Co4CuAl5 (P4/mmm), (110) surface, 8.0 Å film; HSE12s; DOS near EF (about ±0.2 eV) 0.248 states/eV per atom
SrAu11Cu (P-1), neutral Au vacancy (next to 8 Au and 2 Cu), 26-atom cell, from the pure elements; DFT-r2SCAN; ΔEf 0.85 eV
Ru3Co2Rh3 (Pmm2, #25); DFT-r2SCAN; mean Co–neighbor distance (12 nearest neighbors) 2.642 Å
CsVCl6(010) (C2/m, #12), 17.2 Å film; DFT-PBEsol; specific surface energy 0.04 J m-2